First-principles data

## Ag4CdSi2Te7 (C2)
DFT (r2SCAN) results
bulk modulus: 44 GPa

## AuPt2SrB (P4mm, tetragonal)
DFT (r2SCAN) results
bulk modulus: 140 GPa

## InGe3Te (P3m1, trigonal)
r2SCAN+rVV10 results
bulk modulus: 33 GPa

## Pd3S (Cmcm, orthorhombic)
DFT (LDA) results
bulk modulus: 157 GPa